First-principles data

Task: estimate the MACE-MPA-0 (machine-learned potential) result for ordered NiP₀.₅As₀.₅ (C2/m, monoclinic) (at 4 GPa).
Answer: volume 13.1 Å³/atom